Computed values

Formula; Symmetry; System; Method; Remark; Result; measured
orthorhombic CsCNSe; Pnma, orthorhombic; -; DFT-PBEsol; -; volume 26.9 Å3/atom; -
TaRh3; -; (111)-cut slab, thickness of about 11 Å, with substitution of the outermost Rh by Co; PBEsol+DMFT; -; "largest paramagnetic-state d-shell local moment at long times 0.676 μB; maximum equal-time d-shell moment 1.583 μB; mass enhancement m*/m 1.846"; -
orthorhombic BaMgLa2O5; Immm, orthorhombic; -; DFT-r2SCAN; -; volume 15.5 Å3/atom; -
tetragonal Ti4MnAu3; P4/mmm, tetragonal; -; DFT-HSE06; doubtful: the cells may be in different spin or electronic states, so their differences needn't come from the stated change; "spin polarisation of the electronic states near the Fermi level -8.35 %; largest single-site spin moment (m_max) 0.826 μB"; -
NpO2F2; R-3m; sheet, 1 layer; r2SCAN+rVV10; -; magnetic moment 0.20 Bohr magnetons per atom; -
AgRh3Pt5; Fmm2; -; DFT (LDA); -; calculated band gap 0.00 eV; -
monoclinic Fe3Pd2Pt2Ni2; Cm, monoclinic; -; DFT-r2SCAN; -; magnetic moment 1.38 Bohr magnetons per atom; -
zinc orthosilicate-V; Imma, orthorhombic; -; DFT-HSE06; -; "calculated largest gap near EF 4.097 eV; calculated E_LUMO − E_HOMO 4.097 eV"; Zn2SiO4 (willemite, R-3): band gap 5.4 eV